Q: What does DFT (PBE) give for the (11$\bar{2}$0) surface of Sr$_2$OS in No. 166 (5.9 Å film)?
A: The ionization energy is 3.8 eV.

When SnO2 (P42/mnm) is measured, the band gap is 3.5 eV (n-type electrode).
Q: What does HSE06@PBE give for the (100) surface of cassiterite (SnO$_2$) (7.2 Å film)?
A: The computed lowest direct band-gap energy E$_{dir}$ is 3.299 eV.

Q: What does RPBE give for VPtNi in Imm2 (remark: doubtful: it includes the strain energy of another functional's geometry)?
A: The formation energy from the elements is -0.4 eV atom⁻¹.

Q: What does WC give for the (010) surface of BaSbCl in No. 9 (5.3 Å film) (remark: doubtful: the cells may differ in a second way, such as a distortion that only some of them made, so their differences needn't come from the stated change)?
A: The work function Φ is 3.5 eV.